| Formula | Symmetry | System | Functional | Remark | Result |
|---|---|---|---|---|---|
| β-Si3N4 | - | nearest-neighbor B_Si–C_N pair, 3-fold Si-coordinated N site, mean distance 1.73 Å, total magnetic moment 0 μB for q = 0 and 1 μB for q = -1 | HISS | - | configuration coordinate displacement ΔQ for the 0/-1 transition 3.31 amu^½ Å; maximum ionic displacement between the 0 and -1 charge states 0.55 angstrom |
| GaN | - | nearest-neighbor Mg_Ga–V_N pair, M_tot = 0 μ_B at q = +2, M_tot = 1 μ_B at q = +1 | r²SCAN | one charge is never the lowest (negative U) | configuration coordinate displacement ΔQ for the +2/+1 transition 3.72 amu^½ Å; maximum ionic displacement between the +2 and +1 charge states 0.25 angstrom |
| 4H-SiC | - | vanadium on the Si site next to the Si vacancy, Si_h–Si_k site pair, M(q = 0) = 1 μ_B, M(q = -1) = 2 μ_B | r²SCAN | the same atoms are lower as another defect; the spin is unsure; may be a broken-symmetry spin state | configuration coordinate displacement ΔQ for the 0/-1 transition 0.65 amu^½ Å; maximum ionic displacement between the 0 and -1 charge states 0.06 angstrom |
| alpha-Al2O3 | - | nearest-neighbor C_Al–V_O pair, M_tot = 0 μ_B at q = +3, M_tot = 1 μ_B at q = +2, metastable state at q = +2 | HISS | it has rearranged away from the named sites; one charge is never the lowest (negative U); an unsure charge correction | configuration coordinate displacement ΔQ for the +3/+2 transition 1.90 amu^½ Å; maximum ionic displacement between the +3 and +2 charge states 0.23 angstrom |
| diamond cubic Si | Fd-3m | In on Si's site next to Zn on Si's site, net spin 1 μB at charge 0 and 0 μB at charge -1 | HISS | - | configuration coordinate displacement ΔQ for the 0/-1 transition 1.18 amu^½ Å; maximum ionic displacement between the 0 and -1 charge states 0.07 angstrom |
| MgO | Fm-3m | Nb on Mg's site, net spin 1 μB at charge +2 and 2 μB at charge +1 | HISS | - | configuration coordinate displacement ΔQ for the +2/+1 transition 1.10 amu^½ Å; maximum ionic displacement between the +2 and +1 charge states 0.12 angstrom |
| bixbyite In2O3 | Ia-3 | F on O's site next to a vacancy of In, on the In site with 6 O neighbours at a mean 2.19 Å, net spin 2 μB at charge +2 and 1 μB at charge +1 | HISS | the same atoms are lower as another defect | configuration coordinate displacement ΔQ for the +2/+1 transition 3.08 amu^½ Å; maximum ionic displacement between the +2 and +1 charge states 0.17 angstrom |
| β-Ga2O3 | C2/m | Li on Ga's site next to interstitial H, on the Ga site with 4 O neighbours at a mean 1.84 Å, net spin 2 μB at charge +1 and 1 μB at charge 0 | DD-r2SCAN | - | configuration coordinate displacement ΔQ for the +1/0 transition 2.40 amu^½ Å; maximum ionic displacement between the +1 and 0 charge states 0.20 angstrom |
| monoclinic HfO2 | P21/c | Mg on Hf's site next to interstitial H, net spin 1 μB at charge 0 and 0 μB at charge -1 | DD-r2SCAN | one charge is never the lowest (negative U) | configuration coordinate displacement ΔQ for the 0/-1 transition 3.64 amu^½ Å; maximum ionic displacement between the 0 and -1 charge states 0.24 angstrom |
| monoclinic ZrO2 | P21/c | point defect Tc_Zr, M_tot = 1 μ_B at q = -2, M_tot = 2 μ_B at q = -3 | r²SCAN | the spin is unsure; one charge is never the lowest (negative U); one charge would lose its carrier to a band | configuration coordinate displacement ΔQ for the -2/-3 transition 9.04 amu^½ Å; maximum ionic displacement between the -2 and -3 charge states 0.85 angstrom |
| cubic diamond (C) | - | point defect Pd_C, M_tot = 2 μ_B at q = 0, M_tot = 3 μ_B at q = -1 | HSE06 | the spin is unsure | configuration coordinate displacement ΔQ for the 0/-1 transition 1.07 amu^½ Å; maximum ionic displacement between the 0 and -1 charge states 0.11 angstrom |
| hexagonal La2O3 | P-3m1 | point defect Si_La, M_tot = 1 μ_B at q = 0, M_tot = 0 μ_B at q = -1, metastable state at q = 0 | HISS | one charge is never the lowest (negative U) | configuration coordinate displacement ΔQ for the 0/-1 transition 3.03 amu^½ Å; maximum ionic displacement between the 0 and -1 charge states 0.30 angstrom |
| nitrogen substituting for oxygen near the interface of amorphous SiO2 on amorphous InGaZnO4 | - | distance to interface 1 = 6.5 Å, in a-InGaZnO4, nearest neighbors 1 × Ga, 1 × In, 1 × Zn | HSE06 | one site in one model; the glass itself may hold the carrier; includes a wider rearrangement of the stack; not converged with the cell's size; an unsure charge correction; this method missed its lab check; includes rebonding | configuration coordinate displacement ΔQ for the +4/-1 transition 39.4 amu^½ Å |
| α-quartz SiO2 | P3221 | nearest-neighbor V_O–V_O pair, M_tot = 1 μ_B at q = +1, M_tot = 0 μ_B at q = 0, metastable state at q = 0 | HISS | one charge is never the lowest (negative U) | configuration coordinate displacement ΔQ for the +1/0 transition 2.31 amu^½ Å; maximum ionic displacement between the +1 and 0 charge states 0.36 angstrom |
| ZrSiO4 | I41/amd | La on Zr's site, net spin 2 μB at charge +1 and 1 μB at charge 0 | HSE06 | - | configuration coordinate displacement ΔQ for the +1/0 transition 2.12 amu^½ Å; maximum ionic displacement between the +1 and 0 charge states 0.19 angstrom |
| carbon interstitial near the interface of nitrided SiO2 on polar 4H-SiC surfaces | - | 0.6 Å into the amorphous SiO2 from interface 2, the C face, (000-1), of 4H-SiC against nitrided SiO2, bonded to 1 C + 1 O at charge +2, bonded to 1 C + 1 O + 1 Si at charge -2 | HSE06 | one site in one model; includes a wider rearrangement of the stack; this method missed its lab check; includes rebonding | configuration coordinate displacement ΔQ for the +2/0 transition 7.0 amu^½ Å |